DFT results

At the BLYP level, TaNbN (tantalum niobium nitride) [P3m1] shows a density of states within about 0.2 eV of the Fermi level of 0.384 states/eV per atom and a mean Fermi velocity of 6.372 10⁵ m/s.
According to PBE, Ga at the Zn position (Ga_Zn) in ZnSiAs₂ [R3m] (14.3% Ga doping) has a lattice constant a of 4.024 Å, a lattice constant c of 19.41 Å, a mean distance from the doped site to its 4 nearest neighbours of 2.467 Å and a change in volume per atom of 0.595 %.
At the PBE level, wurtzite HgS shows a lattice constant a of 4.238 Å and a lattice constant c of 6.925 Å.
At the MACE-MPA-0 (machine-learned potential) level, CoPtGeSi [Pmc21] shows a bulk modulus of 175 GPa.
At the PBE+D3(BJ) level, In₂GaTe₄ (indium gallium telluride) [P3m1] shows a volume of 33.0 Å³/atom.
At the PBE level, a neutral O-site vacancy (V_O) in spinel CdIn₂O₄ [Fd3̄m] (28-atom supercell, referenced to the pure elements) shows a formation energy of 3.51 eV.
At the vdW-DF level, a two-dimensional crystal of Hf₂VSe₆ (hafnium vanadium selenide) [C2/m] (2 layers thick) shows a computed band gap of 0.00 eV.
According to HSE06, the (110) surface of KRbAu2 [Fm-3m] (8.7 Å film) has an electron affinity of 2.73 eV.